Computed values

Compound	Space group	System	Method	Remark	Highest zone-center phonon [cm⁻¹]
WRh₃	Pm3̄m	-	PET-MAD-S 1.6 (machine-learned potential)	without LO-TO splitting	215
C₁₄H₂₂CuN₄	P1̄	-	r2SCAN+D3(BJ)	without LO-TO splitting	3528
zinc-blende SiSn	-	-	PET-OMat-S (machine-learned potential)	without LO-TO splitting	337
hexagonal close-packed Pd	-	-	r2SCAN	without LO-TO splitting	213
Nb₃Cr₅	Im3̄m	-	PET-OMat-S (machine-learned potential)	without LO-TO splitting	295
YLuIn2Al4	P4/mmm	-	HSE12s	without LO-TO splitting	275
Na2HCl	P4/mmm	-	rVV10	without LO-TO splitting	534
TaPd₂In	P4/mmm	-	PBEsol	without LO-TO splitting	170
MnIrNiAl	Pmmm	-	r2SCAN	doubtful: it relaxed to a cell whose proportions differ from the given one's by over 8%; without LO-TO splitting	365
RbNa2TcO4	I-4	-	PET-OMat-S (machine-learned potential)	without LO-TO splitting	790
La₄Pb₃	R3̄	-	PET-MAD-S 1.6 (machine-learned potential)	without LO-TO splitting	114
rock-salt YSe	Fm-3m	at 1.5 GPa	LDA	without LO-TO splitting	229